Within r²SCAN, the (1 0 0) surface plane of monoclinic Cu8Al3 (space group C2/m, #12) (4.0 Å thick layer) is found to have a work function of 4.48 eV.

Within HSE06+D3(BJ), substitutional vanadium on the titanium site in rhombohedral TiSe2O6 (space group R3, #146) (1/4 substitution) is found to have a calculated gap between filled and empty levels of 2.750 eV, a net spin moment of the cell of 1 μB and a largest spin moment on one atom of 0.976 μB.

B substituting for N in PdCu3N (space group Pm-3m) (1 in 7) was studied in PBEsol, where its density of states within about 0.4 eV of the Fermi level equals 0.197 states/eV per atom.

Within r²SCAN, substitutional manganese on the titanium site in hexagonal TiPdSi (space group P-62m, #189) (1/9 substitution) is found to have a density of states within about 0.4 eV of the Fermi level of 0.579 states/eV per atom, a spin polarisation near the Fermi level of 2.57 %, a net spin moment of the cell of 2.734 μB and a largest spin moment on one atom of 3.963 μB.

cubic Sr2P (space group Fd-3m, #227) was studied in MACE-MPA-0 (machine-learned potential) (remark: without LO-TO splitting), where its top optical phonon equals 239 cm-1.

The (100) surface of MoNi8 (space group I4/mmm) (7.4 Å film) was studied in PBEsol, where its work function equals 4.90 eV.

Substitutional lead on the aluminum site in a sheet of aluminum chloride (1/8 substitution) was studied in r²SCAN, where its substitution energy equals 3.75 eV.

monoclinic Hf2TiSe2Te4 (space group C2/m, #12) was studied in HSE06+D3(BJ) (remark: doubtful: it includes the strain energy of another functional's geometry), where its energy of formation equals -1.06 eV/atom.

Within PBEsol, triclinic Zn12SbAs7O24 (space group P1, #1) is found to have a density of 4.391 g/cm³, a mean distance to the nearest neighbour of 1.845 Å, a lattice constant a of 5.198 Å, a lattice constant b of 8.294 Å, a lattice constant c of 16.06 Å and a mean distance from As to its 3 nearest neighbours of 1.791 Å.

Substitutional gallium on the silicon site in wurtz-stannite Cu2FeSiS4 (1/4 substitution) was studied in SOGGA11 (remark: doubtful: it includes the strain energy of another functional's geometry), where its substitution energy equals 0.03 eV.

A neutral missing carbon atom in rhombohedral Ti2RhC (space group R-3m, #166) (cell size N_atoms = 28) was studied in PBEsol, where its density of states within about 0.4 eV of the Fermi level equals 0.745 states/eV per atom.

Within rev-vdW-DF2, orthorhombic ZrOTe (space group Cmc21, #36) is found to have a density of states within about 0.4 eV of the Fermi level of 0.289 states/eV per atom.

CoAl2TeO8 (space group Cmmm) was studied in PBEsol, where its density of states within about 0.4 eV of the Fermi level equals 0.195 states/eV per atom, its spin polarisation near the Fermi level equals -66.59 %, its shear modulus (Hill average) equals 125.2 GPa, its Young's modulus (Hill average) equals 314.6 GPa, its largest spin moment on one atom equals 0.607 μB and its Poisson's ratio (Hill average) equals 0.257.

Within PBEsol, substitutional scandium on the tantalum site (next to 5 Ta and 3 W) in rhombohedral Ta4W3 (space group R-3m, #166) (1/16 substitution) is found to have a density of states within about 0.4 eV of the Fermi level of 0.857 states/eV per atom.

Within HISS, neutral lanthanum on the zinc site (8-fold site) in trigonal La2Au3Zn6 (space group P31m, #157) (cell size N_atoms = 33) is found to have a density of states within about 0.4 eV of the Fermi level of 0.436 states/eV per atom.

A (11-20) thin film of SrPdSb (slab thickness of about 9 Å, surface indexed in the ordered cell) was studied in BLYP, where its calculated band gap equals 0.00 eV.

A neutral missing strontium atom in cubic Sr3MgP (space group Pm-3m, #221) (40-atom simulation cell, with respect to the elemental phases) was studied in PBEsol, where its defect formation energy equals 2.03 eV.

Within SevenNet-0 (machine-learned potential), the (1 0 0) surface plane of tetragonal La2Fe2O3S2 (space group I4/mmm, #139) (7.9 Å thick layer) is found to have a surface energy of 0.79 J/m2.

Within PBEsol, trigonal barium antimonate (space group P-31m, #162) is found to have a bulk modulus of 94 GPa.

Within HSE06, the (010) surface of Ti4Ni2P3 (space group Amm2) (16.1 Å film) is found to have a calculated band gap of 0.00 eV.

Within r2SCAN+SOC, the (0 1 0) surface plane of monoclinic YZrSe3 (space group P21/m, #11) (5.7 Å thick layer) is found to have a surface energy of 0.77 J/m2.

Substitutional boron on the germanium site in argutite (germanium dioxide) (25% B doping) was studied in mTASK, where its net spin moment of the cell equals 1 μB and its largest spin moment on one atom equals 0.351 μB.

Within HSE06, the (10-11) surface plane of δ-Y4Zr3O12 (9.6 Å thick layer) is found to have a calculated smallest direct gap of 5.121 eV.

Within PBEsol, orthorhombic ordered MnAl0.5Ga0.5Ge (space group Imma, #74) is found to have an energy of mixing from MnGaGe and MnAlGe in the P4/nmm structure of 0.121 meV/atom, a Poisson's ratio (Hill average) of 0.293, a longitudinal speed of sound in a polycrystal of 5.763 km/s, a transverse speed of sound in a polycrystal of 3.118 km/s and an elastic Debye temperature of 425.9 K.

Within PBEsol, a (101) thin film of Ti4SiBi2 (~9 Å thick, indexed on the ordered crystal's axes, outermost Ti replaced by Zr) is found to have a density of states within about 0.2 eV of the Fermi level of 1.183 states/eV per atom.

triclinic Co8Al3Si5 (space group P1, #1) was studied in HSE06, where its calculated band gap equals 0.00 eV.

Within PBEsol, cubic VW (space group Fd-3m, #227) is found to have a density of states within about 0.4 eV of the Fermi level of 0.946 states/eV per atom.

Within HSE06, the (1 1 0) surface plane of cubic NaSrAs (space group F-43m, #216) (12.6 Å thick layer) is found to have a surface energy of 0.55 J/m2.

Substitutional tungsten on the niobium site (site 1 of 2) in orthorhombic ZrNb2VN4 (space group Pmm2, #25) (1/8 substitution) was studied in r2SCAN+SOC, where its substitution energy equals 1.83 eV.

A neutral Si vacancy in TiFeSi (space group Pnma) (24-atom cell, from the pure elements) was studied in r2SCAN+rVV10, where its defect formation energy equals 4.82 eV.

The (1 1 0) surface plane of tetragonal CoPt3 (space group P4/mmm, #123) (5.8 Å thick layer) was studied in LDA, where its net moment equals 0.71 μB/atom.

Within r2SCAN+D3(BJ), the (1 1 0) surface plane of monoclinic Sc5S2 (space group C2/c, #15) (11.0 Å thick layer) is found to have a calculated band gap of 0.00 eV.